First-principles data

* N2 on 1 ML CH3-capped Si(111) (one CH3 atop each top Si), coverage 0.87 per nm², intact: r2SCAN+rVV10 surface deformation energy 0.00 eV, deformation energy of the adsorbate 0.00 eV, ΔE_int of the deformed adsorbate and slab -0.08 eV, nonlocal dispersion contribution to the adsorption energy -0.06 eV, ZPE change on adsorption 0.01 eV, ω_max of the adsorbate (harmonic) 2424 1/cm
* GaMe3 adsorbed on β-Si3N4(0001) with 6.0 Si-H and 6.0 NH per nm², coverage 0.67 per nm², intact: r2SCAN+rVV10 surface deformation energy 0.12 eV, deformation energy of the adsorbate 0.23 eV, ΔE_int of the deformed adsorbate and slab -1.09 eV, nonlocal dispersion contribution to the adsorption energy -0.35 eV
* F2 on the bare (110) surface of rutile TiO2, coverage 0.87 per nm², intact: r2SCAN+rVV10 (remark: at best metastable, as a reacted form is lower in r2SCAN+rVV10) surface deformation energy 0.03 eV, deformation energy of the adsorbate 0.04 eV, ΔE_int of the deformed adsorbate and slab -0.40 eV, nonlocal dispersion contribution to the adsorption energy -0.13 eV, ZPE change on adsorption 0.02 eV, ω_max of the adsorbate (harmonic) 744 1/cm